{"compound": "Al₂FeIr", "space_group": "No. 225", "method": "r2SCAN", "ε1 at 633 nm": -1.4, "ε2 at 633 nm": 17}